PBEsol run on K4Cl3F (space group Pm-3m, No. 221) (remark: doubtful) finished: hole effective mass m_h* harmonically averaged over directions = 4.821 m₀